DFT results

## Ti4CrMn5 (P4/mmm)
DFT-r2SCAN results
Re(ε) at 633 nm: 2.0
dielectric loss factor ε″ at 633 nm wavelength: 15

## YV2Co10 (Immm)
DFT-r2SCAN results
plasma energy ħω_p: 2.34 eV
RMS Fermi velocity: 1.80 ×10⁵ m/s
ρ0λ product: 19.1 ×10⁻¹⁶ Ω m²
smallest intraband plasma frequency: 2.09 eV
largest principal plasma frequency: 2.65 eV
ρλ product along the best axis: 16.3 ×10⁻¹⁶ Ω m²

## NiPd3Si4 (P21/m)
DFT-r2SCAN results
reflectance at a wavelength of 450 nm: 50 %
reflectance at a wavelength of 550 nm: 48 %
reflectance at a wavelength of 633 nm: 48 %
reflectance at a wavelength of 650 nm: 48 %

## CaPdF6 (R-3m)
DFT-r2SCAN results
average QTAIM atomic volume of Ca: 12.5 Å^3
average QTAIM atomic volume of Pd: 10.4 Å^3
average QTAIM atomic volume of F: 12.4 Å^3